Compound, System, Method, Remark, Result
"Hf(NMe2)4 adsorbed on Ge(110), with one H on each top Ge atom", "non-dissociative adsorption, θ = 0.74 nm⁻²", r²SCAN+rVV10, -, "E_def,surf 0.01 eV; ΔE_def of the adsorbate 0.03 eV; interaction term of the adsorption energy, with adsorbate and surface in their deformed geometries -0.60 eV; nonlocal dispersion contribution to the adsorption energy -0.46 eV"
O3(ads) on bare α-phase Al2O3(1-102), "non-dissociative adsorption, θ = 0.82 nm⁻²", r²SCAN+rVV10, "the gap nearly closes, so it's sensitive to the cell and method", "E_def,surf 0.75 eV; ΔE_def of the adsorbate 0.24 eV; interaction term of the adsorption energy, with adsorbate and surface in their deformed geometries -2.37 eV; nonlocal dispersion contribution to the adsorption energy -0.21 eV; ΔE_ZPE on adsorption 0.04 eV; largest harmonic wavenumber of the adsorbed species 1036 1/cm"
"NH2 on the GaN(10-10) surface, terminated by F on the outermost Ga and H on the outermost N, one per atom", "non-dissociative adsorption, θ = 1.01 nm⁻²", r²SCAN+rVV10, -, "E_def,surf 0.05 eV; ΔE_def of the adsorbate 0.01 eV; interaction term of the adsorption energy, with adsorbate and surface in their deformed geometries -0.68 eV; nonlocal dispersion contribution to the adsorption energy -0.11 eV; ΔE_ZPE on adsorption 0.07 eV; largest harmonic wavenumber of the adsorbed species 3485 1/cm"
"(1,3-cyclohexadiene)(methylcyclopentadienyl)iridium adsorbed on bare Cu(111)", "non-dissociative adsorption, θ = 0.67 nm⁻²", r²SCAN+rVV10, "partly dissociated, with a bond stretched by over 18%", "E_def,surf 0.22 eV; ΔE_def of the adsorbate 3.96 eV; interaction term of the adsorption energy, with adsorbate and surface in their deformed geometries -5.42 eV; nonlocal dispersion contribution to the adsorption energy -1.06 eV"
SF6 adsorbed at a hydroxylated wurtzite ZnO(0001) surface bearing 5.6 OH in bridging sites per nm², "non-dissociative adsorption, θ = 0.92 nm⁻²", r²SCAN+rVV10, the slab has an unscreened polarization field, "E_def,surf 0.00 eV; ΔE_def of the adsorbate 0.00 eV; interaction term of the adsorption energy, with adsorbate and surface in their deformed geometries -0.35 eV; nonlocal dispersion contribution to the adsorption energy -0.24 eV"
ZrCl4 on AlN(10-10) with every top Al capped by one NH2 and every top N capped by one H, "non-dissociative adsorption, θ = 1.08 nm⁻²", r²SCAN+rVV10, -, "E_def,surf 1.19 eV; ΔE_def of the adsorbate 1.00 eV; interaction term of the adsorption energy, with adsorbate and surface in their deformed geometries -4.35 eV; nonlocal dispersion contribution to the adsorption energy -0.51 eV; ΔE_ZPE on adsorption 0.02 eV; largest harmonic wavenumber of the adsorbed species 369 1/cm"